GaAlO3 (R-3, no. 148) by r²SCAN, averaged at 300 K -> mean hole effective mass m_h* 2.24 m0
CuI (P4/nmm) by r²SCAN+rVV10, averaged at 300 K -> mean hole effective mass m_h* 0.76 m0 [experiment: CuI (γ, F-43m): hole mass = 1.4 m_e]
Ga2SeS (Pnma) by r²SCAN+D4, averaged at 300 K -> mean hole effective mass m_h* 0.48 m0
Hg2NI (Fd-3m) by r²SCAN+rVV10, averaged at 300 K -> mean hole effective mass m_h* 2.47 m0
indium monosulfide (C2/m, no. 12) by r²SCAN, averaged at 300 K -> mean hole effective mass m_h* 0.63 m0
stannite copper zinc germanium sulfide by a calculation of effective masses (r²SCAN on HSE06's structure, without spin-orbit coupling) -> mean hole effective mass m_h* 0.86 m0, electron DOS mass 0.19 m0, electron effective mass in the lightest direction 0.19 m0, largest principal value of the conduction-band effective mass tensor 0.22 m0, energy separation to the next conduction band at the CBM 1.41 eV, hole density-of-states effective mass 1.66 m0
NaLiPdS2 (Imm2, no. 44) by r²SCAN, averaged at 300 K -> mean hole effective mass m_h* 1.22 m0
Ag3CuS2 (Pmmn, no. 59) by r²SCAN, averaged at 300 K -> mean hole effective mass m_h* 0.569 m0
KCuSnSe3 (P2221) by a calculation of effective masses (r²SCAN on HSE06's structure, without spin-orbit coupling) -> mean hole effective mass m_h* 1.95 m0, electron DOS mass 0.18 m0, electron effective mass in the lightest direction 0.17 m0, largest principal value of the conduction-band effective mass tensor 0.23 m0, energy separation to the next conduction band at the CBM 1.01 eV, hole density-of-states effective mass 7.27 m0
LiAg3O2 (Ibam, no. 72) by r²SCAN, averaged at 300 K -> mean hole effective mass m_h* 0.71 m0
MgZn2N2 (P-3m1, no. 164) by r²SCAN, averaged at 300 K -> mean hole effective mass m_h* 1.10 m0
scandium iodide (P63/mmc, no. 194) by r²SCAN+rVV10, averaged at 300 K -> mean hole effective mass m_h* 0.96 m0